{"formula": "Dy2O3", "sg": "Ia-3", "case": "B on Dy's site, on the 8a site with 6 O neighbours at a mean 2.28 Å", "xc": "r²SCAN with HSE06 band edges", "remark": "an unsure finite-size correction; the carriers may be the host's own; a charge may not be stable; the host's gap may be too narrow; the carriers probably lie mostly on the host's atoms; 4f levels left out", "transition level above valence band (+4/+3) [eV]": 0.54, "transition level below conduction band (+4/+3) [eV]": 4.91}
{"formula": "CuAu-ordered AlAs2Ga", "sg": "P-4m2", "case": "Mg on the Al site (Mg_Al), chemically ordered alloy", "xc": "HSE06 + a hydrogenic model with r²SCAN's band mass", "remark": "not checked against measurements", "transition level above valence band (0/-1) [eV]": 0.04, "transition level below conduction band (0/-1) [eV]": 1.81}
{"formula": "zirconium oxide ZrO2", "sg": "P42/nmc", "case": "Ir on the Zr site (Ir_Zr)", "xc": "DD-RSH-CAM", "remark": "spin-orbit coupling matters here, and is left out; less sure for a partly filled d or f shell", "transition level above valence band (0/-1) [eV]": 3.77, "transition level below conduction band (0/-1) [eV]": 2.89, "transition level above valence band (-1/-3) [eV]": 4.28, "transition level below conduction band (-1/-3) [eV]": 2.39}
{"formula": "ZnInGaO4", "sg": "R3m", "case": "Bi on Ga's site", "xc": "G₀W₀@r²SCAN + r²SCAN relaxation energies", "remark": "spin-orbit coupling matters here, and is left out; the host's gap may be too narrow; not converged with the cell's size; not checked against measurements", "transition level above valence band (+2/+1) [eV]": 1.28, "transition level above valence band (+1/0) [eV]": 1.78}
{"formula": "additional Mo atom dissolved in a-SiC:H (42% H)", "case": "lowest-energy site per supercell, averaged over supercells", "xc": "HSE06 on r²SCAN geometries", "remark": "not checked against measurements; the glass is a bond-switching model", "transition level above valence band (+2/+1) [eV]": 0.34, "transition level above valence band (+1/0) [eV]": 1.20}
{"formula": "wurtzite CdSe", "case": "P on the Se site (P_Se)", "xc": "DD-RSH-CAM", "remark": "spin-orbit coupling matters here, and is left out; a charge may not be stable; an unsure finite-size correction; a lower state may be missing; this method missed its lab check", "transition level above valence band (+5/+3) [eV]": 0.07, "transition level below conduction band (+5/+3) [eV]": 2.03}
{"formula": "I adatom on a freestanding h-BN monolayer", "xc": "HSE06 hybrid DFT", "remark": "such values missed their lab check", "transition level above valence band (+1/0) [eV]": -0.35, "transition level relative to the vacuum level (+1/0) [eV]": -6.92, "transition level above valence band (0/-1) [eV]": 2.78, "transition level relative to the vacuum level (0/-1) [eV]": -3.79}
{"formula": "ferroelectric LiNbO3", "sg": "R3c", "case": "C on the Nb site (C_Nb)", "xc": "HSE06 hybrid DFT", "remark": "the host's gap is unsure; not checked against measurements", "transition level above valence band (+3/-1) [eV]": 1.65, "transition level below conduction band (+3/-1) [eV]": 3.58}